First-principles data

Compound	Symmetry	Case	Method	Magnetic moment per atom [Bohr magnetons per atom]
Fe3Co3Ni2	Fmmm	on the lattice of Fe3Co3Pd2	PBEsol	1.76
hafnium vanadium selenide HfVSe4	P2_1/m, No. 11	alternating spin-up and spin-down (010) planes	rev-vdW-DF2	0.00